Computed values

| Formula | System | Theory | Remark | ETS − [E(neutral passivated site) + E(HF, gas)] [eV] |
|---|---|---|---|---|
| a Si dangling bond (backed by two Si and one O) near the interface of Al2O3 on Si(001) | 0.6 Å into the Si from interface 2, the lower (001) face of Si against Al2O3, total charge 0, reaction: Si-H + HF → Si-F + H2 | r2SCAN | one path at one site in one model; r2SCAN's zero-point terms may not suit the hybrids; not checked against measurements | 0.49 |